- amorphous oxide of Ga and Zn in the atomic ratio 1:1, Zn atom (bonded to 4 O; 3.94 Å from the defect) at interstitial H (charge +1; as a hydroxyl; nearest metals Ga at 2.4 Å, Zn at 2.4 Å, Ga at 2.7 Å, Ga at 2.7 Å and Zn at 2.9 Å): r²SCAN (remark: such values missed their lab check; a learned potential made the glass; includes a lasting rearrangement of the glass) C_Q(⁶⁷Zn) 25.0 MHz, asymmetry ηQ of the quadrupole coupling tensor 0.80
- amorphous oxide of In and Zn in the atomic ratio 1:3, Zn atom (bonded to 4 O; 3.94 Å from the defect) at interstitial H (charge -1; as H on metal; nearest metals Zn at 1.6 Å, Zn at 1.7 Å, In at 3.0 Å, Zn at 3.0 Å and In at 3.1 Å): HSE06 on r2SCAN geometries (remark: such values missed their lab check; a learned potential made the glass; the structure isn't a minimum in HSE06; usually not the lowest form at this charge) C_Q(⁶⁷Zn) 17.7 MHz
- amorphous oxide of In and Zn in the atomic ratio 1:2, Zn atom (bonded to 4 O; 3.06 Å from the defect) at an O vacancy (charge +2; the missing O was bonded to 2 In and 2 Zn; nearest metals In at 2.4 Å, Zn at 2.5 Å, Zn at 2.7 Å, In at 2.8 Å and Zn at 2.9 Å): LAK on r2SCAN geometries (remark: such values missed their lab check; a learned potential made the glass; includes a lasting rearrangement of the glass) C_Q(⁶⁷Zn) 11.3 MHz
- a-In–Ga–Zn–O with cation ratio In:Ga:Zn = 5:1:6, Zn atom (bonded to 4 O at 1.93 to 2.01 Å), defect-free, quenched sample 7: r2SCAN with semicore states (remark: such values missed their lab check; a learned potential made the glass) C_Q(⁶⁷Zn) -11.5 MHz
- a-In–Ga–Zn–O with cation ratio In:Ga:Zn = 1:1:2, Zn atom (bonded to 4 O; 3.24 Å from the defect) at an O vacancy holding two H (charge 0; as two H on metals; the missing O was bonded to 2 In and 2 Zn; nearest metals Zn at 1.8 Å, In at 2.2 Å, In at 2.4 Å, Zn at 2.6 Å and Ga at 3.3 Å): r²SCAN (remark: such values missed their lab check; a learned potential made the glass) C_Q(⁶⁷Zn) -20.1 MHz, asymmetry ηQ of the quadrupole coupling tensor 0.41
- a-In–Ga–Zn–O with cation ratio In:Ga:Zn = 2:1:2, Zn atom (bonded to 4 O and 1 H; to 5 O without the defect; 1.68 Å from the defect) at interstitial H (charge -1; as H on metal; nearest metals Zn at 1.7 Å, Zn at 1.7 Å, In at 3.2 Å, In at 3.2 Å and Zn at 3.5 Å): HSE06 on r2SCAN geometries (remark: such values missed their lab check; a learned potential made the glass; usually not the lowest form at this charge) C_Q(⁶⁷Zn) -19.0 MHz
- amorphous oxide of Ga and Zn in the atomic ratio 2:1, Zn atom (bonded to 4 O at 1.92 to 2.05 Å), defect-free, quenched sample 4: r2SCAN with semicore states (remark: such values missed their lab check; a learned potential made the glass) C_Q(⁶⁷Zn) -11.0 MHz
- a-In–Ga–Zn–O with cation ratio In:Ga:Zn = 1:3:2, Zn atom (bonded to 5 O; 3.79 Å from the defect) at an O vacancy (charge 0; the missing O was bonded to 2 In, 1 Ga and 1 Zn; nearest metals In at 1.8 Å, Zn at 1.9 Å, In at 2.3 Å, Zn at 3.2 Å and Ga at 3.2 Å): LAK on r2SCAN geometries (remark: such values missed their lab check; a learned potential made the glass; includes a lasting rearrangement of the glass) C_Q(⁶⁷Zn) 28.5 MHz
- a-In–Ga–Zn–O with cation ratio In:Ga:Zn = 2:1:1, Zn atom (bonded to 4 O; 3.54 Å from the defect) at an O vacancy (charge 0; the missing O was bonded to 2 In, 1 Ga and 1 Zn; nearest metals Ga at 2.2 Å, Zn at 2.2 Å, In at 2.3 Å, In at 2.6 Å and In at 3.0 Å): LAK on r2SCAN geometries (remark: such values missed their lab check; a learned potential made the glass; includes a lasting rearrangement of the glass) C_Q(⁶⁷Zn) 19.2 MHz
- amorphous In-Zn oxide (In:Zn = 2:1), Zn atom (bonded to 5 O; to 4 O without the defect; 3.90 Å from the defect) at an O vacancy (charge +2; the missing O was bonded to 4 In; nearest metals In at 2.4 Å, In at 2.4 Å, In at 2.7 Å, In at 2.9 Å and Zn at 3.6 Å): LAK on r2SCAN geometries (remark: such values missed their lab check; a learned potential made the glass) C_Q(⁶⁷Zn) -26.5 MHz
- amorphous oxide of In and Zn in the atomic ratio 1:5, Zn atom (bonded to 4 O; 3.52 Å from the defect) at an O vacancy (charge 0; the missing O was bonded to 1 In and 3 Zn; nearest metals In at 2.1 Å, Zn at 2.2 Å, Zn at 2.5 Å, Zn at 2.7 Å and Zn at 3.1 Å): HSE06 on r2SCAN geometries (remark: such values missed their lab check; a learned potential made the glass; it may ionize in a larger cell) C_Q(⁶⁷Zn) 14.1 MHz
- amorphous oxide of Ga and Zn in the atomic ratio 5:1, Zn atom (bonded to 4 O; 3.48 Å from the defect) at interstitial H (charge +1; as a hydroxyl; nearest metals Ga at 2.4 Å, Ga at 2.4 Å, Ga at 2.8 Å, Ga at 3.0 Å and Ga at 3.1 Å): HSE06 on r2SCAN geometries (remark: such values missed their lab check; a learned potential made the glass) C_Q(⁶⁷Zn) 36.2 MHz
- amorphous oxide of Ga and Zn in the atomic ratio 1:2, Zn atom (bonded to 3 O; to 4 O without the defect; 2.36 Å from the defect) at an O vacancy holding two H (charge +2; as one H on metal and a hydroxyl; the missing O was bonded to 4 Zn; nearest metals Zn at 1.8 Å, Zn at 1.9 Å, Zn at 2.1 Å, Zn at 2.4 Å and Zn at 3.4 Å): LAK on r2SCAN geometries (remark: such values missed their lab check; a learned potential made the glass) C_Q(⁶⁷Zn) 47.0 MHz
- a-In–Ga–Zn–O with cation ratio In:Ga:Zn = 1:4:1, Zn atom (bonded to 4 O; 2.44 Å from the defect) at interstitial H (charge -1; as a hydroxyl; nearest metals Zn at 2.4 Å, Ga at 2.5 Å, In at 2.6 Å, Zn at 2.7 Å and Zn at 2.7 Å): r²SCAN (remark: such values missed their lab check; a learned potential made the glass; it may ionize in a larger cell; metals trap two of the electrons, and in HSE06 such forms are almost never as stable as charge +1) C_Q(⁶⁷Zn) -43.3 MHz, asymmetry ηQ of the quadrupole coupling tensor 0.04
- amorphous oxide of Ga and Zn in the atomic ratio 1:5, Zn atom (bonded to 4 O; to 5 O without the defect; 3.65 Å from the defect) at an O vacancy holding two H (charge 0; as two H on metals; the missing O was bonded to 1 Ga and 3 Zn; nearest metals Ga at 1.8 Å, Zn at 2.0 Å, Zn at 2.7 Å, Zn at 2.8 Å and Zn at 3.1 Å): r²SCAN (remark: such values missed their lab check; a learned potential made the glass) C_Q(⁶⁷Zn) 12.8 MHz, asymmetry ηQ of the quadrupole coupling tensor 0.89
- a-In–Ga–Zn–O with cation ratio In:Ga:Zn = 1:1:4, Zn atom (bonded to 4 O at 1.90 to 1.99 Å), defect-free, quenched sample 6: r2SCAN with semicore states (remark: such values missed their lab check; a learned potential made the glass; the sign means little, as η is near 1) C_Q(⁶⁷Zn) -14.4 MHz
- amorphous oxide of In and Zn in the atomic ratio 5:1, Zn atom (bonded to 4 O at 1.95 to 2.02 Å), defect-free, quenched sample 5: r2SCAN with semicore states (remark: such values missed their lab check; a learned potential made the glass) C_Q(⁶⁷Zn) 27.7 MHz
- a-In–Ga–Zn–O with cation ratio In:Ga:Zn = 2:1:3, Zn atom (bonded to 4 O; 3.46 Å from the defect) at an O vacancy holding one H (charge +1; as H on metal; the missing O was bonded to 2 In and 2 Zn; nearest metals Zn at 1.8 Å, In at 2.0 Å, In at 2.5 Å, Zn at 2.7 Å and In at 3.5 Å): LAK on r2SCAN geometries (remark: such values missed their lab check; a learned potential made the glass) C_Q(⁶⁷Zn) -15.5 MHz
- amorphous phase of InGaZnO4 (3 K/ps quench), Zn atom (bonded to 4 O; 3.55 Å from the defect) at an O vacancy (charge 0; the missing O was bonded to 2 In and 1 Ga; nearest metals In at 1.4 Å, In at 2.3 Å, Ga at 2.4 Å, In at 3.1 Å and Zn at 3.2 Å): HSE06 on r2SCAN geometries (remark: such values missed their lab check; a learned potential made the glass) C_Q(⁶⁷Zn) 18.6 MHz
- a-In–Ga–Zn–O with cation ratio In:Ga:Zn = 1:3:6, Zn atom (bonded to 4 O at 1.91 to 2.33 Å), defect-free, quenched sample 7: r2SCAN with semicore states (remark: such values missed their lab check; a learned potential made the glass) C_Q(⁶⁷Zn) 34.1 MHz
- amorphous oxide of In and Zn in the atomic ratio 1:1, Zn atom (bonded to 4 O; 3.81 Å from the defect) at an O vacancy (charge +2; the missing O was bonded to 1 In and 3 Zn; nearest metals In at 1.9 Å, Zn at 2.2 Å, Zn at 2.6 Å, Zn at 3.0 Å and Zn at 3.3 Å): HSE06 on r2SCAN geometries (remark: such values missed their lab check; a learned potential made the glass; includes a lasting rearrangement of the glass) C_Q(⁶⁷Zn) 37.5 MHz
- a-In–Ga–Zn–O with cation ratio In:Ga:Zn = 3:2:1, Zn atom (bonded to 5 O; 3.12 Å from the defect) at interstitial H (charge -1; as H on metal; nearest metals Zn at 1.7 Å, Zn at 1.8 Å, Ga at 3.1 Å, Zn at 3.1 Å and Ga at 3.2 Å): LAK on r2SCAN geometries (remark: such values missed their lab check; a learned potential made the glass; usually not the lowest form at this charge) C_Q(⁶⁷Zn) -7.5 MHz
- a-In–Ga–Zn–O with cation ratio In:Ga:Zn = 1:2:1, Zn atom (bonded to 4 O; 3.41 Å from the defect) at an O vacancy holding two H (charge 0; as two H on metals; the missing O was bonded to 2 In, 1 Ga and 1 Zn; nearest metals Zn at 2.1 Å, In at 2.2 Å, Ga at 2.3 Å, In at 2.4 Å and In at 3.3 Å): r²SCAN (remark: such values missed their lab check; a learned potential made the glass) C_Q(⁶⁷Zn) 15.5 MHz, asymmetry ηQ of the quadrupole coupling tensor 0.77